First-principles data

* rhombohedral GaInO4Zn in R3m, rhombohedral, vanadium atom occupying an indium lattice site, ordered model, q = +2: HSE06 (remark: its small supercell probably lowers the symmetry) distance from V to O (the 6th nearest O) 2.16 Å, stretching force constant between V and O (the 6th nearest O) -2.4 eV/Å²
* cubic Mo in Im-3m, cubic, free-standing 1.73 nm thick (100) film, 11-atomic-layer-thick film: RPBE on rescaled r2SCAN geometries density of states at the Fermi level 0.805 states/(eV atom)
* OH-terminated α-cristobalite SiO2(101) bearing 4.9 single Si–OH groups per square nanometer, O atom (in Cl4HMoO; bonded to H and Mo; donating an H bond to O) of the adsorbed product of the step O-H* + MoOCl4 → O-MoCl4(OH)*, adsorbate coverage of 0.61 per nm²: HSE06 ΔSCF on r2SCAN+rVV10 geometries (remark: its lab check passed, but had no case like this; the product may have lower forms) core-level O 1s binding energy (from the vacuum level of the adsorbate-free surface, calibrated to one measured line) 537.81 eV, core-level O 1s binding-energy shift (relative to the substrate's own line) -0.14 eV
* Ru (0001), bare, reaction [C11H19O2]* + Hf(NMe2)4 → NMe2* + [C11H19O2]Hf(NMe2)3* (Hf(NMe2)4 = tetrakis(dimethylamido)hafnium) at a full inhibitor layer of 2,2,6,6-tetramethyl-3,5-heptanedione (enol) (bound by Hthd → C11H19O2* + ½ H2; 1.9 per nm²), in-plane cell area 1.57 nm², pressure of the gas 10 Pa: transition-state theory on optB88-vdW//r2SCAN+rVV10 (remark: not checked against measurements; from a constrained structure, not a true saddle; the final products' energy is unknown; with estimated vibrations) log10 of the net rate per site in s⁻¹, ignoring competing reactions (150 °C) -38.4, log10 of the net rate per site in s⁻¹, ignoring competing reactions (250 °C) -32.3, log10 of the net rate per site in s⁻¹, ignoring competing reactions (350 °C) -28.2
* one Re atom on free-standing monolayer h-BN with a four-atom hole (one N and its three neighbours) whose 6 rim atoms are replaced by O: rev-vdW-DF2 on r2SCAN+rVV10 geometries (remark: not checked against measurements) barrier to pass through the sheet from where it lands 1.56 eV
* monoclinic HfO2 in P2_1/c, monoclinic, iridium atom occupying a hafnium lattice site, net spin moment: 1 μB for charge -4, 0 μB for charge -5, metastable defect configuration for charge -5: DD-r2SCAN (remark: one charge is never the lowest (negative U); an unsure charge correction; such values missed their lab check) relaxation energy (charge -4, from the geometry of charge -5) 1.37 eV, Huang Rhys factor (charge -4, from the geometry of charge -5) 55, effective phonon energy (charge -4, along the -4/-5 configuration coordinate) 21 meV, relaxation energy (charge -5, from the geometry of charge -4) 1.29 eV, Huang Rhys factor (charge -5, from the geometry of charge -4) 51, effective phonon energy (charge -5, along the -4/-5 configuration coordinate) 21 meV
* trigonal NNb2 in P-31m, trigonal, dissolved Mo, chemical potentials bounded by the elemental phases or spontaneous vacancy formation, competing compounds not considered: optB86b-vdW on r2SCAN geometries (remark: not checked against measurements; a lower, disordered structure isn't counted; this route is in doubt) equilibrium activation energy of diffusion as an interstitial, from its most stable site (Nb-rich) 6.77 eV, equilibrium activation energy of diffusion as an interstitial, from its most stable site (N-rich) 8.35 eV
* hydroxylated monoclinic ZrO2 (-111) facet with 4.5 μ-OH groups per nm², C atom (in C2H5S; bonded to 3 H and C) of the adsorbed product of the step OH* + EtSH → SEt* + H2O, adsorbate coverage of 0.75 per nm²: r2SCAN ΔSCF on r2SCAN+rVV10 geometries (remark: not checked against measurements; the product may have lower forms) core-level C 1s binding-energy shift (relative to C bonded to 3 H and C in gaseous EtSH) -1.69 eV, initial-state part of the C 1s shift (relative to C bonded to 3 H and C in gaseous EtSH) -0.30 eV, final-state (screening) part of the C 1s shift (relative to C bonded to 3 H and C in gaseous EtSH) -1.39 eV
* Si, carbon in an interstitial position, most stable geometry for each charge state: HSE06 (remark: a charge isn't stable at this strain) change in formation energy at +2% biaxial strain in the (001) plane in the most favourable orientation (charge -1, Fermi level at the valence band top) -478 meV